Task: estimate the mBEEF result for Fe4IrPdGe2 (P-4m2) (remark: doubtful: it includes the strain energy of another functional's geometry).
Answer: formation enthalpy -0.23 eV/atom

Q: What does SevenNet-l3i5 (machine-learned potential) give for SrZnBiF (P4/nmm)?
A: The formation enthalpy is -1.64 eV/atom.